Simulation summary

According to hybrid DFT (HSE06), Bi-site Ca in Aurivillius-phase Bi2O9SrTa2 (space group Cmc21) (remark: the host's gap is unsure; set by a bond between the host's own atoms, which hardly bind the guest; not checked against measurements) has a (+/-) CTL above the VBM of 0.96 eV and a (+/-) CTL below the CBM of 2.80 eV.
According to DFT (r2SCAN), Cl in an interstitial position in O2Ru (space group P42/mnm) (energetically most favorable site, Cl dislodges O and takes its place, 3 Ru and 8 O around Cl, host O moved off regular sites) (remark: run without spin, though r2SCAN would give the crystal moments) has a q_Bader(Cl) of -0.39 e and a V_Bader(Cl) of 15.7 Å³.
According to PBE0-D3(BJ) on r2SCAN+rVV10 geometries, the reaction Si-O + HBr → Si-Br + H-O of one molecule with one Si-O bond in SiCO glass without hydrogen (carbon content 9 at.%, represented by Si42C10O64) (one typical bond, r = 1.66 Å, θ(Si–O–Si) = 129°, nearest neighbors of attacked Si: 3 O and 1 C, of leaving O: 2 Si) (remark: the glass is a bond-switching model; the attacked bond doesn't fully break) has a theoretical E_LUMO − E_HOMO at Γ for the TS cell of 6.26 eV and a theoretical product-state energy gap of the cell at the Gamma point of 6.36 eV.
At the r2SCAN+rVV10 level, ZnS:Cd (16.7 cat%), layered hexagonal structure with the layers fixed flat (fully relaxed, single Zn40Cd8S48 SQS) (remark: the same calculation in HSE06 missed its lab check) shows a theoretical Eg (counting any defect levels) of 1.9 eV.